| Crystal | Case | Theory | Remark | Result |
|---|---|---|---|---|
| single gas-phase pair of neutral Pd and Pb atoms | lowest electronic state found, head-on collision, by centre-of-mass energy | scalar-relativistic CCSD(T) | not checked against measurements | closest-approach distance at 300 eV 1.014 Å; closest-approach distance at 1000 eV 0.759 Å |
| an isolated pair of neutral F and Mo atoms | lowest electronic state found, head-on collision, by centre-of-mass energy | scalar-relativistic MP2 | not checked against measurements | closest-approach distance at 1000 eV 0.4551 Å |
| single gas-phase pair of neutral P and As atoms | lowest electronic state found, head-on collision, by centre-of-mass energy | scalar-relativistic Hartree-Fock | not checked against measurements | closest-approach distance at 1 eV 1.692 Å; closest-approach distance at 3 eV 1.610 Å; closest-approach distance at 10 eV 1.452 Å; closest-approach distance at 30 eV 1.244 Å; closest-approach distance at 100 eV 0.958 Å; closest-approach distance at 300 eV 0.714 Å |
| single gas-phase pair of neutral Cr and Rb atoms | lowest electronic state found, head-on collision, by centre-of-mass energy | scalar-relativistic CCSD(T) | not checked against measurements | closest-approach distance at 3 eV 1.959 Å; closest-approach distance at 10 eV 1.637 Å; closest-approach distance at 30 eV 1.353 Å; closest-approach distance at 300 eV 0.809 Å; closest-approach distance at 1000 eV 0.570 Å; closest-approach distance at 3000 eV 0.3931 Å |
| single gas-phase pair of neutral Fe and Ga atoms | lowest electronic state found, head-on collision, by centre-of-mass energy | scalar-relativistic LDA | not checked against measurements | closest-approach distance at 1000 eV 0.534 Å; closest-approach distance at 3000 eV 0.3803 Å |
| an isolated pair of neutral Mg and Rb atoms | lowest electronic state found, head-on collision, by centre-of-mass energy | scalar-relativistic MP2 | not checked against measurements | closest-approach distance at 1000 eV 0.4883 Å; closest-approach distance at 3000 eV 0.3181 Å |
| single gas-phase pair of neutral Rb and Pd atoms | lowest electronic state found, head-on collision, by centre-of-mass energy | scalar-relativistic CCSD(T) | not checked against measurements | closest-approach distance at 1000 eV 0.665 Å; closest-approach distance at 3000 eV 0.4715 Å |
| single gas-phase pair of neutral Mg and Mo atoms | lowest electronic state found, head-on collision, by centre-of-mass energy | scalar-relativistic CCSD(T) | not checked against measurements; less sure, as one determinant describes the pair poorly | closest-approach distance at 3 eV 1.967 Å; closest-approach distance at 10 eV 1.608 Å; closest-approach distance at 300 eV 0.723 Å |
| single gas-phase pair of neutral Nb and Bi atoms | lowest electronic state found, head-on collision, by centre-of-mass energy | scalar-relativistic r2SCAN | not checked against measurements | closest-approach distance at 1000 eV 0.747 Å; closest-approach distance at 3000 eV 0.544 Å |
| single gas-phase pair of neutral Si and Pt atoms | lowest electronic state found, head-on collision, by centre-of-mass energy | scalar-relativistic MP2 | not checked against measurements | closest-approach distance at 1000 eV 0.574 Å |
| single gas-phase pair of neutral Sb and Te atoms | lowest electronic state found, head-on collision, by centre-of-mass energy | scalar-relativistic ωB97M-V | not checked against measurements | closest-approach distance at 1 eV 2.054 Å; closest-approach distance at 3 eV 1.971 Å; closest-approach distance at 10 eV 1.799 Å; closest-approach distance at 30 eV 1.565 Å; closest-approach distance at 100 eV 1.266 Å; closest-approach distance at 300 eV 1.008 Å |
| single gas-phase pair of neutral Br and Bi atoms | lowest electronic state found, head-on collision, by centre-of-mass energy | scalar-relativistic MP2 | not checked against measurements | closest-approach distance at 300 eV 0.972 Å; closest-approach distance at 1000 eV 0.720 Å; closest-approach distance at 3000 eV 0.522 Å |
| isolated neutral N–N atom pair | lowest electronic state found, head-on collision, by centre-of-mass energy | scalar-relativistic ωB97M-V | not checked against measurements | closest-approach distance at 1000 eV 0.2187 Å; closest-approach distance at 3000 eV 0.119 Å |
| an isolated pair of neutral Ga and Os atoms | lowest electronic state found, head-on collision, by centre-of-mass energy | scalar-relativistic MP2 | not checked against measurements; lacks spin-orbit coupling, which matters here; less sure, as one determinant describes the pair poorly | closest-approach distance at 1 eV 1.849 Å; closest-approach distance at 30 eV 1.380 Å |
| single gas-phase pair of neutral Li and Cr atoms | lowest electronic state found, head-on collision, by centre-of-mass energy | scalar-relativistic ωB97M-V | not checked against measurements | closest-approach distance at 1000 eV 0.2572 Å; closest-approach distance at 3000 eV 0.1443 Å |
| single gas-phase pair of neutral Kr and Pd atoms | lowest electronic state found, head-on collision, by centre-of-mass energy | scalar-relativistic PBE0 | not checked against measurements | closest-approach distance at 1 eV 2.049 Å; closest-approach distance at 3 eV 1.875 Å; closest-approach distance at 10 eV 1.643 Å; closest-approach distance at 30 eV 1.404 Å; closest-approach distance at 100 eV 1.134 Å; closest-approach distance at 300 eV 0.904 Å |
| single gas-phase pair of neutral Na and Co atoms | lowest electronic state found, head-on collision, by centre-of-mass energy | scalar-relativistic MP2 | not checked against measurements; less sure, as one determinant describes the pair poorly | closest-approach distance at 3000 eV 0.2737 Å |
| single gas-phase pair of neutral Zn and Sr atoms | lowest electronic state found, head-on collision, by centre-of-mass energy | scalar-relativistic Hartree-Fock | not checked against measurements | closest-approach distance at 1000 eV 0.606 Å; closest-approach distance at 3000 eV 0.4218 Å |
| single gas-phase pair of neutral Rh and Te atoms | lowest electronic state found, head-on collision, by centre-of-mass energy | scalar-relativistic LDA | not checked against measurements | closest-approach distance at 1000 eV 0.713 Å; closest-approach distance at 3000 eV 0.515 Å |
| single gas-phase pair of neutral He and Tl atoms | lowest electronic state found, head-on collision, by centre-of-mass energy | scalar-relativistic CCSD(T) | not checked against measurements | closest-approach distance at 300 eV 0.4907 Å; closest-approach distance at 1000 eV 0.3106 Å; closest-approach distance at 3000 eV 0.1883 Å |
| single gas-phase pair of neutral Rh and Hf atoms | lowest electronic state found, head-on collision, by centre-of-mass energy | scalar-relativistic LDA | not checked against measurements; lacks spin-orbit coupling, which matters here | closest-approach distance at 1 eV 1.605 Å; closest-approach distance at 3 eV 1.570 Å; closest-approach distance at 10 eV 1.486 Å; closest-approach distance at 30 eV 1.347 Å; closest-approach distance at 100 eV 1.141 Å |
| an isolated pair of neutral Mn and Rh atoms | lowest electronic state found, head-on collision, by centre-of-mass energy | scalar-relativistic PBE0 | not checked against measurements | closest-approach distance at 1000 eV 0.599 Å; closest-approach distance at 3000 eV 0.4198 Å |
| single gas-phase pair of neutral Na and Ta atoms | lowest electronic state found, head-on collision, by centre-of-mass energy | scalar-relativistic MP2 | not checked against measurements; lacks spin-orbit coupling, which matters here; less sure, as one determinant describes the pair poorly | closest-approach distance at 1 eV 2.199 Å; closest-approach distance at 3 eV 1.910 Å; closest-approach distance at 10 eV 1.557 Å |
| single gas-phase pair of neutral Sr and Nb atoms | lowest electronic state found, head-on collision, by centre-of-mass energy | scalar-relativistic Hartree-Fock | not checked against measurements | closest-approach distance at 1 eV 2.477 Å; closest-approach distance at 3 eV 2.166 Å; closest-approach distance at 10 eV 1.803 Å; closest-approach distance at 30 eV 1.496 Å; closest-approach distance at 100 eV 1.181 Å; closest-approach distance at 300 eV 0.914 Å |
| an isolated pair of neutral H and Mg atoms | lowest electronic state found, head-on collision, by centre-of-mass energy | scalar-relativistic r2SCAN | not checked against measurements | closest-approach distance at 1 eV 1.187 Å; closest-approach distance at 3 eV 1.071 Å; closest-approach distance at 10 eV 0.856 Å; closest-approach distance at 30 eV 0.591 Å; closest-approach distance at 100 eV 0.3435 Å; closest-approach distance at 300 eV 0.2043 Å |
| single gas-phase pair of neutral Rb and Hf atoms | lowest electronic state found, head-on collision, by centre-of-mass energy | scalar-relativistic MP2 | not checked against measurements | closest-approach distance at 300 eV 0.930 Å; closest-approach distance at 1000 eV 0.685 Å; closest-approach distance at 3000 eV 0.507 Å |
| an isolated pair of neutral N and Cr atoms | lowest electronic state found, head-on collision, by centre-of-mass energy | scalar-relativistic r2SCAN | not checked against measurements | closest-approach distance at 1 eV 1.209 Å; closest-approach distance at 3 eV 1.162 Å; closest-approach distance at 10 eV 1.054 Å; closest-approach distance at 30 eV 0.902 Å; closest-approach distance at 100 eV 0.713 Å; closest-approach distance at 300 eV 0.540 Å |
| single gas-phase pair of neutral Tc and In atoms | lowest electronic state found, head-on collision, by centre-of-mass energy | scalar-relativistic ωB97M-V | not checked against measurements | closest-approach distance at 1 eV 2.081 Å; closest-approach distance at 3 eV 1.958 Å; closest-approach distance at 10 eV 1.747 Å; closest-approach distance at 30 eV 1.496 Å; closest-approach distance at 100 eV 1.199 Å; closest-approach distance at 300 eV 0.939 Å |
| single gas-phase pair of neutral Al and Sb atoms | lowest electronic state found, head-on collision, by centre-of-mass energy | scalar-relativistic LDA | not checked against measurements; the basis may hold a barely bound electron too tightly | closest-approach distance at 3000 eV 0.364 Å |
| single gas-phase pair of neutral Zn and Zr atoms | lowest electronic state found, head-on collision, by centre-of-mass energy | scalar-relativistic CCSD(T) | not checked against measurements; less sure, as one determinant describes the pair poorly | closest-approach distance at 3 eV 1.972 Å; closest-approach distance at 10 eV 1.648 Å |
| an isolated pair of neutral Y atoms | lowest electronic state found, head-on collision, by centre-of-mass energy | scalar-relativistic CCSD(T) | not checked against measurements | closest-approach distance at 1000 eV 0.644 Å |
| an isolated pair of neutral Ga and Nb atoms | lowest electronic state found, head-on collision, by centre-of-mass energy | scalar-relativistic CCSD(T) | not checked against measurements; less sure, as one determinant describes the pair poorly | closest-approach distance at 1 eV 1.953 Å; closest-approach distance at 3 eV 1.823 Å; closest-approach distance at 10 eV 1.604 Å |